Computed values

With HSE06, we obtain for Ti_{Hf} in hafnium(IV) oxide (No. 29) (net spin 1 μB at charge +1 and 0 μB at charge 0) (remark: the same atoms are lower as another defect; such barriers missed their lab check, and real ones can be far lower) a classical electron trapping barrier from configuration-coordinate potential energy curves, defect charge +1 before capture of 2.28 eV.
Calculations on the band of the rock of CH3 bonded to O (2 modes per cell) at the reacting site after the step O-H* + Hf(MeCp)2Me(OMe) → O-Hf(MeCp)2(OMe)* + CH4 on hydroxylated α-Al2O3(0001), with 15.3 bridging OH per nm² (1.4 nm² cell) with r2SCAN+rVV10 (remark: such values missed their lab check in r2SCAN+rVV10; the product may have lower forms) yield an intensity-weighted centroid of the harmonic frequencies of 1178 cm⁻¹ and a harmonic wavenumber with deuterium substituted for hydrogen of 906 cm⁻¹.